At the PBEsol level, a Ni$_{2}$GaSb(100) slab [Pmn2$_{1}$, No. 31] (3.7 Å thick layer) shows a DOS within ~0.2 eV of E$_{F}$ of 0.695 states/eV per atom.
According to r2SCAN+rVV10, a 2D form of orthorhombic WTe$_{2}$ (3 layers thick) has a DOS within ~0.2 eV of E$_{F}$ of 0.168 states/eV per atom.
According to LDA, a 2D form of BVCGe [R3m, No. 160] (3 layers thick) has a DOS within ~0.2 eV of E$_{F}$ of 0.523 states/eV per atom.
At the r2SCAN level, a hexagonal Pd$_{2}$Si(10$\bar{1}$0) slab (5.6 Å thick layer) (remark: doubtful) shows a DOS within ~0.2 eV of E$_{F}$ of 0.294 states/eV per atom.
According to WC, B27 TiSi has a DOS within ~0.2 eV of E$_{F}$ of 0.299 states/eV per atom.
According to PW91, a 2D form of ordered PtSe$_{1.5}$Te$_{0.5}$ [P3m1, No. 156] (3 layers thick) has a DOS within ~0.2 eV of E$_{F}$ of 0.271 states/eV per atom.
At the LDA level, CrTiHfN$_{3}$ [I4mm, No. 107] shows a DOS within ~0.2 eV of E$_{F}$ of 0.359 states/eV per atom, a spin polarization P close to the Fermi level of -7.35 % and a largest local magnetic moment (spin contribution) of 2.127 μ_B.
According to AM05, a TiWO$_{4}$(100) slab [I$\bar{4}$m2, No. 119] (5.8 Å thick layer) has a DOS within ~0.2 eV of E$_{F}$ of 0.538 states/eV per atom.
According to LDA, a MoGeSi(100) slab [Pmn2$_{1}$, No. 31] (8.4 Å thick layer) has a DOS within ~0.2 eV of E$_{F}$ of 0.345 states/eV per atom.
According to PBE, the (110) surface of AuIn2 [Fm-3m] (4.6 Å film) (remark: doubtful) has a DOS within ~0.2 eV of E$_{F}$ of 0.488 states/eV per atom.
At the r2SCAN level, a CrB-type VB(001) slab (4.5 Å thick layer) (remark: doubtful) shows a DOS within ~0.2 eV of E$_{F}$ of 0.368 states/eV per atom.
At the r2SCAN+rVV10 level, a 2D form of TaTi$_{2}$Se$_{6}$ [C2/m, No. 12] (2 layers thick) shows a DOS within ~0.2 eV of E$_{F}$ of 0.415 states/eV per atom.